Formula; Space group; Case; Theory; Result
Sn2Os; #69; -; PBEsol; electronic DOS in a window of about ±0.4 eV centered on the Fermi energy 0.694 states/eV per atom
C6H3I2NTe3; #2; -; PBEsol; electronic DOS in a window of about ±0.4 eV centered on the Fermi energy 0.120 states/eV per atom
CoHf4P; #124; uniaxial strain ε = -1.5% along [001]; PBEsol; "electronic DOS in a window of about ±0.4 eV centered on the Fermi energy 0.916 states/eV per atom; uniaxial tensile stress (negative in compression) -2.808 GPa"
In6NSb5; #47; -; v2-sregTM; electronic DOS in a window of about ±0.4 eV centered on the Fermi energy 0.525 states/eV per atom
In8Pt6Si; #148; -; LDA; electronic DOS in a window of about ±0.4 eV centered on the Fermi energy 0.269 states/eV per atom
Ni7PdGe4; #164; -; HSE06; electronic DOS in a window of about ±0.4 eV centered on the Fermi energy 0.371 states/eV per atom
PbCu2BeTe4; #42; -; HSE06; electronic DOS in a window of about ±0.4 eV centered on the Fermi energy 0.220 states/eV per atom
Hg3CdGe2Si2P8; #5; -; TM; electronic DOS in a window of about ±0.4 eV centered on the Fermi energy 0.182 states/eV per atom